compound; space group; system; functional; volume [Å³/atom]
VNi6Si (vanadium nickel silicide); P4/mmm; uniaxial strain ∥ [100]: +1.6%; MACE-MPA-0 (machine-learned potential); 11.1